Ni2Sb2Te5 in P3m1, #156 by r²SCAN+rVV10 => density 7.25 g/cm³, energy above competing phases 51 meV/atom, cohesive energy 3.26 eV/atom, states at Fermi level 0.38 per eV per atom
LaTa5N4 in I-4m2, #119 by r2SCAN => density 12.58 g/cm³, energy above competing phases 155 meV/atom, cohesive energy 7.36 eV/atom, states at Fermi level 0.38 per eV per atom
SmAgUO5 in P4/nmm, #129 by r2SCAN => density 8.84 g/cm³, energy above competing phases 250 meV/atom, states at Fermi level 0.29 per eV per atom
Pr2Co2Al in Immm, #71 by r2SCAN => density 6.75 g/cm³, energy above competing phases 100 meV/atom, states at Fermi level 0.57 per eV per atom
Ba2SrNb2As4 in P21/c by r2SCAN => density 5.38 g/cm³, cohesive energy 4.35 eV/atom, states at Fermi level 0.506 per eV per atom
Sr2Mn2ZnAs2O2 in I4/mmm, #139 by r2SCAN => density 5.54 g/cm³, energy above competing phases 39 meV/atom, cohesive energy 4.13 eV/atom
Sn2SiO4 in P2, #3 by r²SCAN+rVV10 => density 4.61 g/cm³, energy above competing phases 177 meV/atom, cohesive energy 5.28 eV/atom
Ge4TeSe3 in R3m by r²SCAN+rVV10 => density 5.56 g/cm³, energy above competing phases 65 meV/atom, cohesive energy 3.49 eV/atom